Computed values

Formula, Space group, Case, Theory, Remark, Result
amorphous In-Ga oxide (In:Ga = 3:1), -, "O atom (bonded to 2 In and 1 Ga; 3.70 Å from the defect) at an O vacancy (charge +2; the missing O was bonded to 3 In; nearest metals In at 2.2 Å, In at 2.3 Å, In at 2.4 Å, Ga at 3.6 Å and Ga at 3.8 Å)", LAK on r2SCAN geometries, such values missed their lab check; a learned potential made the glass; includes a lasting rearrangement of the glass, C_Q(¹⁷O) 3.90 MHz
vanadium-doped SiGe (F-43m) with a dopant concentration of 7.3×10²⁰ atoms/cm³ (3.12% of the germanium replaced), -, "long-range-ordered alloy, regularly spaced neutral dopants, constrained to the pristine r2SCAN cell, no SO coupling", HSE06 on r2SCAN geometries, not checked against measurements, number of free holes contributed by each dopant atom 1; calculated energy gap of the pure host crystal 1.091 eV
TiSi2, No. 63, "He_{i}, ground-state configuration, He in 5-fold Si coordination, gaseous He as reservoir", r2SCAN+rVV10 on rescaled r2SCAN geometries, not checked against measurements, solution energy without ZPE correction 4.09 eV; solution energy including r2SCAN zero-point energy 4.23 eV
α-Al2O3, No. 167, "Ir_{Al}, charge +2, spin 1, about C1 symmetry, nucleus: Al with 6 O at 1.81 to 2.04 Å, 2.89 Å from the atom with the most spin", DD-PBE0 on HSE06 geometries, -, ²⁷Al quadrupolar coupling constant -3.61 MHz; Voronoi atomic spin population ρ 0.004 electrons
"one adsorbed Os atom at a B-type step (triangular, {111}-like step face) on Os(0001)", -, -, transition-state theory on RPBE with r2SCAN+rVV10's prefactor, the same calculation in r2SCAN+rVV10 missed its lab check on barriers, jump rate per path over the step edge to the lower terrace at 25 °C 760 s⁻¹; jump rate per path over the step edge to the lower terrace at 100 °C 68000 s⁻¹; jump rate per path over the step edge to the lower terrace at 250 °C 1.2e+07 s⁻¹; jump rate per path over the step edge to the lower terrace at 400 °C 2e+08 s⁻¹
(001)-oriented polar orthorhombic Hf0.5Zr0.5O2 (space group Pca2_1) between short-circuited tantalum-terminated TaN(111) electrodes, -, "8 cation planes thick, ordered alloy, rock-salt TaN strained to fit the film, abrupt single-domain model, polarization counted from cubic fluorite, with 1/2 H added for each outermost cation at its top interface", PBEsol on r2SCAN+rVV10 geometries, not checked against measurements; an electrode reconstructed, "ΔΦ_Bn (mean of top and bottom interfaces, up minus down polarization) -0.31 eV; E_up − E_down per unit area -0.19 J/m2"
unmodified platinum (111), -, "ordered monolayer of the carboxylic acid C19H38O2 (R-COOH → RCOO* + ½ H2, R = octadecyl), grafting density 4.28 molecules/nm², 2 per simulation cell", r2SCAN+rVV10 on rev-vdW-DF2 geometries, not checked against measurements, "average reaction energy per adsorbate (uncoated surface and gas as reference, negative = favourable) -1.90 eV; bare-surface work function Φ_0 5.84 eV"
"aqueous conversion of [La(C6H4O2)2(H2O)5]⁻ (tricapped trigonal prismatic, singlet, ligand bound by 4 phenolic O) to [La(C6H4O2)2(H2O)3]⁻ (capped octahedral, singlet, ligand bound by 4 phenolic O)", -, "balanced by liquid water; ligand, in any protonation state: catecholate", ωB97M-V/SMD//B3LYP-D4 with 12 explicit outer waters and a learned potential's vibrations, not checked against measurements; unsure by about 10 kJ/mol, standard Gibbs free energy change at 25 °C 10.0 kJ/mol
wurtzite GaN, -, "Cd_{Ga}-Sn_{Ga} complex, charge +1, spin 1/2, about Cs symmetry, nucleus: Cd with 4 N at 2.13 to 2.25 Å, part of the defect, 2.25 Å from the atom with the most spin", PBEsol on HSE06 geometries, -, Voronoi atomic spin population ρ 0.035 electrons
bare Cu(110), -, "ordered monolayer of the carboxylic acid C19H38O2 (R-COOH → RCOO* + ½ H2, R = octadecyl), 4.46 molecules per nm², 2 per cell", optB88-vdW on rev-vdW-DF2 geometries, not checked against measurements; noisy by about 0.05 eV, bare-surface work function Φ_0 4.74 eV
zinc cluster (n = 4) on a bare GaAs(110) substrate, -, most favorable stacked or standing-up configuration, r2SCAN+rVV10, may include a change of the surface itself, "minimum Zn–Zn distance within the cluster 2.49 Å; nearest-neighbor distance to a surface As atom 2.45 Å; net Bader charge of the cluster 0.89 e; sum of the Hirshfeld spin moments of the cluster atoms 0.0 Bohr magnetons; E_adh (vs. isolated cluster at its as-adsorbed geometry, positive if bound) 3.44 eV"
Si3H8 adsorbed on Si-terminated tetragonal MoSi2(112) precovered with 3.6 (Cp) per nm², -, surface cell area 1.65 nm², rev-vdW-DF2, this method missed its lab check on clean surfaces; the search may have missed a lower arrangement of the layer; the clean surface's cell may differ in width, ΔΔE_ads vs. clean surface (positive = weaker binding) 0.13 eV